Computed values

PBE+D3(BJ) run on CdMg2ZnS2Se2 (Cmm2) (remark: doubtful: it includes the strain energy of another functional's geometry) finished: mixing enthalpy with respect to Cmm2 CdZn3S2Se2 and Cmm2 CdMg3S2Se2 = 5.419 meV per atom